compound & symmetry & system & functional & remark & result \\
\hline
gas-phase ligand exchange Rh(hfac)(CO)2 + SiH2Cl2 → RhCl(CO)2 + SiH2ClOC(CF3)(CHC(CF3)(O)) & - & hfac: hexafluoroacetylacetonate & PW6B95-D3(BJ)//ωB97X-D3(BJ) & not checked against measurements & 298 K reaction enthalpy 108.1 kJ mol⁻¹ \\
AlN(10-10), with one NH2 on each top Al and one H on each top N & - & band of the scissor of NH2 bonded to Al and Hf (one mode per cell) at the reacting site before the step N-H* + N-Hf(NH2)3* → (N)2Hf(NH2)2* + NH3 (earlier: HfCl4 binds at N-H and loses Cl as HCl, then NH3 replaces the grafted group's Cl with NH2, releasing HCl (three times)), 0.9 nm² cell & r²SCAN+rVV10 & - & harmonic frequency 1592 cm⁻¹; harmonic freq. (deuterated, H → D) 1170 cm⁻¹ \\
cubic nickel disilicide & Fm-3m, No. 225 & interstitial O, under 1 bar of O2, if no compound forms & r2SCAN & not checked against measurements; beyond the dilute limit, so only a formal value & log10 of the equilibrium concentration of dissolved O in atoms per host atom at 100 °C 9.2; log10 of the equilibrium concentration of dissolved O in atoms per host atom at 400 °C 3.3; log10 of the equilibrium concentration of dissolved O in atoms per host atom at 800 °C 0.6 \\
monoclinic hafnium dioxide & P2_1/c, No. 14 & interstitial Rh, in its lowest form at each charge & HSE06 & not checked against measurements & ε(+1/-1) − E_VBM at ΔV/V = -1.5% (hydrostatic) 4.267 eV; ε(+1/-1) − E_VBM at ΔV/V = +1.5% (hydrostatic) 4.282 eV; thermodynamic transition level ε(+1/-1) relative to the valence band maximum under -2% biaxial strain in the (001) plane 4.300 eV; thermodynamic transition level ε(+1/-1) relative to the valence band maximum under +2% biaxial strain in the (001) plane 4.266 eV; CTL (+1/-1) referenced to the valence band edge at -1% strain, uniaxial loading along [100] 4.245 eV; CTL (+1/-1) referenced to the valence band edge at +1% strain, uniaxial loading along [100] 4.293 eV \\
a-In-Zn-O (cation ratio In:Zn = 1:3) & - & Zn atom (bonded to 4 O; to 3 O without the defect; 3.62 Å from the defect) at an O vacancy with one H 2.1 Å away (charge -1; as H on metal; the missing O was bonded to 2 In and 2 Zn; the metals nearest to the vacant site are Zn at 1.7 Å, In at 2.0 Å, Zn at 2.3 Å, In at 2.6 Å and Zn at 2.6 Å) & HSE06 on r²SCAN geometries & such values missed their lab check; a learned potential made the glass; it may ionize in a larger cell; metals trap two of the electrons, and in HSE06 such forms are almost never as stable as charge +1 & ⁶⁷Zn quadrupolar coupling constant C_Q 37.4 MHz \\
ligand-exchange pathway from Ru(CH3)Cl3 + Al(CH3)3 to Ru(CH3)2Cl2 + Al(CH3)2Cl in the gas phase & - & - & PBE0-D3(BJ)//ωB97X-D3(BJ) & not checked against measurements; a ground state's spin is unsure & 298 K reaction enthalpy -127.0 kJ mol⁻¹ \\
β-Si3N4(0001) with 6.0 F and 6.0 NH per nm² & - & ligand transfer F* + Ga(NMe2)3 → NMe2* + GaF(NMe2)2, which hands NMe2 to a top Si atom (originally bonded to 3 N and 1 F), 1.50 nm² cell & HSE06-D3(BJ)//r²SCAN+rVV10 & not checked against measurements & pre-reaction adsorption energy, negative for a bound state -0.75 eV; overall reaction energy, separated reactants to separated products 0.17 eV; final-state energy before desorption, relative to the separated reactants -0.39 eV; product desorption energy 0.55 eV \\
a-In–Ga–Zn–O with cation ratio In:Ga:Zn = 1:3:6 & - & Ga atom (bonded to 4 O; 3.49 Å from the defect) at an O vacancy (charge 0; the missing O was bonded to 1 Ga and 3 Zn; nearest metals Zn at 1.5 Å, Ga at 1.6 Å, Zn at 2.0 Å, Zn at 2.7 Å and Zn at 3.5 Å) & r2SCAN & not checked against measurements; a learned potential made the glass; with the core hole its sign may differ & ΔEB(Ga 1s, initial state) with respect to the pristine-film Ga average -0.10 eV; initial-state ΔBE(Ga 1s) vs. the same atom without the defect -0.05 eV \\
H3PO4-assisted hydrolysis of the Si–N bond of Si(NH2)2-NH in the Si(NH2)2NH(SiH2NH)3 ring (a silicon nitride cluster model) in aqueous solution & - & 3 further explicit waters, etchant at 1 mol/L, associative path & ωB97M-V/C-PCM//B3LYP-D4 & this method missed its lab check & Gibbs free energy of TS7 relative to the free reactants at 25 °C (H transfer) 7.7 kJ mol⁻¹; Gibbs free energy change ΔG from the free reactants to the 7th intermediate (adduct) at 25 °C -8.3 kJ mol⁻¹; Gibbs energy of the eighth transition state relative to the separated reactants (Si-N breaks, 25 °C) 0.5 kJ/mol; Gibbs energy ΔG of the post-reactive complex relative to the reactants at infinite separation (25 °C) -68.6 kJ mol⁻¹ \\
decomposition of adsorbed CH2CN to adsorbed CH2 and adsorbed CN on Hf/N-terminated HfN(100) & - & - & optB88-vdW//rev-vdW-DF2 & the same calculation in rev-vdW-DF2 missed its lab check & activation energy from the adsorbed reactant 1.50 eV \\
gaseous Sb(OH)(OiPr)2⁺ & - & doublet, cation of: hydroxodiisopropoxoantimony & ωB97X-D3(BJ) & - & shortest central atom–ligand distance d(Sb–O) 1.884 Å; longest center-to-ligand Sb–O distance 2.199 Å; smallest O–Sb–O bond angle 87 degrees; largest O–Sb–O bond angle 96 degrees \\
individual Si atom on the (0001) surface of Zn & - & - & r²SCAN+rVV10 & this method missed its lab check on barriers & Ed (hopping, easiest direction) 0.151 eV \\
monoclinic (P21/c) HfO2 with Lu on 6.25% of the cation sites and compensating vacancies on 1.56% of the O sites & - & clamped to the polar phase's (111) plane at -2% biaxial strain, in its own lowest orientation, one quasi-random Hf30Lu2O63 cell & LDA & not checked against measurements; the monoclinic phase is strongly distorted & calculated electronic band gap (counting any defect levels) 3.61 eV \\
decomposition of surface-bound SiHCl2 to surface-bound SiHCl and chlorine adatom on Rh(100) & - & - & rev-vdW-DF2 & further bonds break past the saddle & Si–Cl distance in the transition state, breaking bond 2.38 Å; imaginary frequency of the transition state (magnitude, rigid slab) 65 cm⁻¹; net QTAIM charge on the adsorbate in the transition state 0.14 e; ZPE correction to the forward barrier -0.01 eV \\
a-In–Ga–Zn–O with cation ratio In:Ga:Zn = 2:1:3 & - & In atom (bonded to 5 O; 3.67 Å from the defect) at interstitial H (charge -1; as H on metal; nearest metals In at 1.8 Å, Ga at 1.9 Å, Zn at 2.5 Å, Zn at 3.2 Å and In at 3.3 Å) & r2SCAN & such values missed their lab check, which had only other elements; a learned potential made the glass; usually not the lowest form at this charge; includes a lasting rearrangement of the glass & ¹¹⁵In NQCC (C_Q) -117 MHz; electric field gradient asymmetry parameter 0.10 \\
dissociation of adsorbed Al(C2H5)Cl2 into Al(C2H5)Cl* and Cl* on Al-terminated Ni2Al3(10-11) & - & - & rev-vdW-DF2 & this method puts whole depositions too far uphill & reaction energy at infinite separation of the adsorbed species 0.16 eV \\
MoO2(acac)2 adsorbed on Mo(321) precovered with 5.4 CH3 per nm² & - & 1.67 nm² cell, acac: acetylacetonate & rev-vdW-DF2 & this method missed its lab check on clean surfaces; the layer rearranges into a higher form than its reference, and a lower one may exist; an adsorbed state may be short-lived; the search may have missed a lower arrangement of the layer; it binds differently on the clean surface & weakening of adsorption relative to the clean surface (positive if weaker) 2.36 eV \\
the aqueous cleavage of the Si-N bond of Si(NH2)3-NH2 (a cluster model of silicon nitride) by H3PO4 & - & 1 further explicit water, etchant at 1 mol/L, associative path & ωB97M-V/SMD//B3LYP-D4 & this method missed its lab check & electronic energy of the entrance-channel complex relative to the separated-reactant asymptote -92.5 kJ mol⁻¹; electronic energy of the first transition structure (Si–O formation accompanied by H transfer) measured from the reactants at infinite separation -74.3 kJ mol⁻¹; electronic energy of the intermediate adduct with respect to the isolated reactants -174.9 kJ mol⁻¹; electronic energy of the second transition state (Si–N bond breaking) with respect to the isolated reactants -112.2 kJ mol⁻¹; ΔE_elec of the product complex vs. separated reactants -215.7 kJ mol⁻¹ \\
zero-bias MIM junction of FE Hf0.5Zr0.5O2(001) (Pca2_1) with W(110) on both sides & - & 8 cation planes thick, ordered alloy, bcc W strained to fit the film, abrupt single-domain model, polarization counted from cubic fluorite, with Ti in place of the metal of the electrode's first plane at its top interface & TASK on r²SCAN+rVV10 geometries & not checked against measurements; a band edge is near the Fermi level in r2SCAN+rVV10, so carriers may spill into the film; electrons in the film probably pin an interface's barrier; such voltages were far off in lab checks, mostly with the wrong sign & built-in voltage Vbi (top minus bottom electron barrier, D = 0) -1.20 V \\
cubic trinickel silicide & Pm-3m, No. 221 & Fe diffusion via vacancies, on Ni's site, paired with a vacancy of Ni, rich limits set by the pure elements or spontaneous vacancies, ignoring other compounds & optB86b-vdW on r²SCAN geometries & the same calculation in r2SCAN missed its lab check; an upper bound; diffusion in real samples may be far faster & Ea for diffusion, equilibrium cv, Ni-rich 2.53 eV; Ea for diffusion, equilibrium cv, Si-rich 1.93 eV \\
zinc-blende SiGe & F-43m, No. 216 & Au substituting for Si, an ordered alloy, charge 0, spin 1/2, about Cs symmetry, nucleus: Ge with 3 Si at 2.35 to 2.43 Å and 1 Au at 2.47 Å, 3.9 Å from the atom with the most spin & HSE06 & not the lowest state that a search found; the ground state is unsure; sensitive to the k-mesh; rough, as it's sensitive to the k-mesh; the isotropic part lacks core polarization & ⁷³Ge A-tensor principal component with the smallest absolute value 19.6 MHz; principal HFCC A(⁷³Ge), intermediate in magnitude 20.3 MHz; germanium-73 hyperfine interaction along the principal axis of strongest coupling 35.5 MHz \\
Cu diffusion along the Σ13 (510)[001] symmetric tilt grain boundary in fcc Al & - & - & r2SCAN & this method missed its lab check & segregation energy relative to the most stable site in bulk Al (negative = favourable) -0.60 eV \\
CH2C(CH2)NH2 adsorbed on Al/Cu-terminated η2-CuAl(001) (axes b < c < a) & - & - & r²SCAN+rVV10//rev-vdW-DF2 & the same calculation in rev-vdW-DF2 missed its lab check & formation energy referenced to gas-phase CH4, NH3 and H2 2.05 eV \\
OH⁻ attack on a Si(GeH3)(SiH3)(OH)-GeH3 cluster representing SiGe with Si–Ge bond rupture in aqueous medium & - & 3 further explicit waters, etchant at 1 mol/L, associative path & ωB97M-V/SMD//B3LYP-D4 & this method missed its lab check & electronic energy of the entrance-channel complex relative to the separated-reactant asymptote -82.5 kJ mol⁻¹; ΔE_elec of TS1 (Si-O formation) vs. separated reactants -33.7 kJ mol⁻¹; electronic energy of INT1 (adduct) relative to the isolated reactants -70.6 kJ mol⁻¹; electronic energy of IM2 (bond cleaved, new group attached to the centre) with respect to the isolated reactants -91.9 kJ mol⁻¹; E_elec(TS3, H transfer) − ΣE_elec(isolated reactants) -62.6 kJ mol⁻¹; ΔE_elec of the product complex vs. separated reactants -142.4 kJ mol⁻¹ \\